First-principles data

DFT (PBEsol) gives Hf3Ti2In3 (#71) an electronic DOS in a window of about ±0.2 eV centered on the Fermi energy of 0.810 states/eV per atom, a Hill shear modulus of 50.28 GPa, a polycrystalline Young's modulus (Hill) of 131.4 GPa, a Poisson's ratio (Voigt–Reuss–Hill average) of 0.307, a polycrystalline longitudinal sound velocity of 4.206 km s⁻¹ and a transverse sound velocity v_t of the polycrystalline aggregate of 2.220 km s⁻¹.